Calculated properties

Q: What does hybrid DFT (HSE06) give for BaPdO₅As [C2/c]?
A: The theoretical smallest direct band-gap energy Eg,dir is 1.49 eV.

Task: estimate the hybrid DFT (HSE06) result for K₃Rb₃Te₂S₄ [P6̄2m].
Answer: theoretical smallest direct band-gap energy Eg,dir 1.73 eV, theoretical Eg (with SOC) 0.99 eV and theoretical Eg^dir (with SOC) 1.74 eV

Task: estimate the hybrid DFT (HSE06) result for Ba2Mg2MnF10 [C2/m].
Answer: theoretical smallest direct band-gap energy Eg,dir 5.80 eV

Q: What does hybrid DFT (HSE06) give for Mn₃KRb₂Br₉ [R3̄m]?
A: The theoretical smallest direct band-gap energy Eg,dir is 4.55 eV.

Q: What does hybrid DFT (HSE06) give for Sm3Ti3O8Se2 [P21/m] (remark: 4f levels left out)?
A: The theoretical smallest direct band-gap energy Eg,dir is 1.65 eV.

Q: What does r²SCAN+rVV10 give for C₁₄H₁₅Br₂NO [P1̄]?
A: The theoretical smallest direct band-gap energy Eg,dir is 3.89 eV.

Q: What does hybrid DFT (HSE06) give for In₂BiCaO₆ [R3]?
A: The theoretical smallest direct band-gap energy Eg,dir is 1.22 eV and the theoretical Eg (with SOC) is 0.81 eV.

Q: What does GW (G0W0@r²SCAN) give for claudetite II (arsenic trioxide) [P2₁/c]?
A: The theoretical smallest direct band-gap energy Eg,dir is 5.75 eV, the QP renormalization factor Z_VBM is 0.79, the QP weight at the CBM is 0.82, the theoretical Eg (with SOC) is 5.49 eV and the theoretical Eg^dir (with SOC) is 5.74 eV.
Measurements on it find a band gap of 4.0 eV (monoclinic).

Task: estimate the hybrid DFT (HSE06) result for chalcopyrite silver gallium telluride.
Answer: theoretical smallest direct band-gap energy Eg,dir 1.24 eV, theoretical Eg (with SOC) 1.02 eV and theoretical Eg^dir (with SOC) 1.02 eV
Measurements on it find a band gap of 1.32 eV (chalcopyrite, 300 K).

Task: estimate the hybrid DFT (HSE06) result for Nd₃SbO₇ [Cmcm] (remark: 4f levels left out).
Answer: theoretical smallest direct band-gap energy Eg,dir 4.74 eV, theoretical Eg (with SOC) 4.44 eV and theoretical Eg^dir (with SOC) 4.73 eV

Q: What does hybrid DFT (HSE06) give for Fe₂K₃O₄ [Fdd2]?
A: The theoretical smallest direct band-gap energy Eg,dir is 2.36 eV.

Q: What does hybrid DFT (HSE06) give for half-Heusler SnPdZr?
A: The theoretical smallest direct band-gap energy Eg,dir is 1.45 eV, the theoretical Eg (with SOC) is 0.63 eV and the theoretical Eg^dir (with SOC) is 1.36 eV.

Task: estimate the hybrid DFT (HSE06) result for KVO₈I₂ [P2₁/c].
Answer: theoretical smallest direct band-gap energy Eg,dir 4.23 eV, theoretical Eg (with SOC) 4.18 eV and theoretical Eg^dir (with SOC) 4.22 eV

Q: What does hybrid DFT (HSE06) give for WVLi₂O₆ [P1]?
A: The theoretical smallest direct band-gap energy Eg,dir is 2.83 eV and the theoretical Eg (with SOC) is 2.68 eV.

Q: What does hybrid DFT (HSE06) give for V₅FeO₁₂ [P1]?
A: The theoretical smallest direct band-gap energy Eg,dir is 0.92 eV.

Task: estimate the hybrid DFT (HSE06) result for CsTl2ZnCl5 [I4/mcm].
Answer: theoretical smallest direct band-gap energy Eg,dir 4.38 eV, theoretical Eg (with SOC) 4.11 eV and theoretical Eg^dir (with SOC) 4.11 eV

Task: estimate the hybrid DFT (HSE06) result for RbLiTiS3 [C2/c].
Answer: theoretical smallest direct band-gap energy Eg,dir 2.14 eV and theoretical Eg (with SOC) 2.14 eV

Task: estimate the hybrid DFT (HSE06) result for CrMn₂NaF₈ [Cmmm].
Answer: theoretical smallest direct band-gap energy Eg,dir 3.94 eV

Task: estimate the DFT (r2SCAN) result for Sc3GaO6 [R-3].
Answer: theoretical smallest direct band-gap energy Eg,dir 5.06 eV

Task: estimate the DFT (r2SCAN) result for AcK₂IO₆ [Fm3̄m].
Answer: theoretical smallest direct band-gap energy Eg,dir 3.44 eV and theoretical Eg (with SOC) 3.43 eV

Task: estimate the hybrid DFT (HSE06) result for TiCuY₂S₅ [Cmc2₁].
Answer: theoretical smallest direct band-gap energy Eg,dir 1.78 eV

Q: What does hybrid DFT (HSE06) give for silver dichromate (Ag₂Cr₂O₇) [P1̄]?
A: The theoretical smallest direct band-gap energy Eg,dir is 2.55 eV and the theoretical Eg (with SOC) is 2.47 eV.

Q: What does hybrid DFT (HSE06) give for IrHfBiO₆ [P3̄1c]?
A: The theoretical smallest direct band-gap energy Eg,dir is 0.75 eV.

Q: What does hybrid DFT (HSE06) give for CrScAc₂O₆ [P2₁/c]?
A: The theoretical smallest direct band-gap energy Eg,dir is 4.80 eV and the theoretical Eg (with SOC) is 4.79 eV.

Q: What does hybrid DFT (HSE06) give for Cu4Ti7S16 [R3m]?
A: The theoretical smallest direct band-gap energy Eg,dir is 0.50 eV, the theoretical Eg (with SOC) is 0.39 eV and the theoretical Eg^dir (with SOC) is 0.48 eV.

Q: What does r²SCAN+rVV10 give for UPbK₂Se₄ [P2/m]?
A: The theoretical smallest direct band-gap energy Eg,dir is 0.90 eV and the theoretical Eg (with SOC) is 0.49 eV.

Q: What does hybrid DFT (HSE06) give for BaBePO₄F [Cc]?
A: The theoretical smallest direct band-gap energy Eg,dir is 8.35 eV and the theoretical Eg (with SOC) is 8.11 eV.

Q: What does hybrid DFT (HSE06) give for Al₂CaGeO₆ [C2/c]?
A: The theoretical smallest direct band-gap energy Eg,dir is 5.24 eV and the theoretical Eg (with SOC) is 5.24 eV.

Task: estimate the r²SCAN+rVV10 result for GaHI₄ [P1̄].
Answer: theoretical smallest direct band-gap energy Eg,dir 2.70 eV and theoretical Eg (with SOC) 2.29 eV

Q: What does r²SCAN+rVV10 give for Na2TlBiBr6 [R3]?
A: The theoretical smallest direct band-gap energy Eg,dir is 3.34 eV and the theoretical Eg (with SOC) is 2.16 eV.

Q: What does r²SCAN+U+rVV10 give for NpMnNaBr₆ [P3̄1c]?
A: The theoretical smallest direct band-gap energy Eg,dir is 1.92 eV and the theoretical Eg (with SOC) is 1.83 eV.

Task: estimate the hybrid DFT (HSE06) result for RhNa₂F₆ [P4₂/mnm].
Answer: theoretical smallest direct band-gap energy Eg,dir 2.41 eV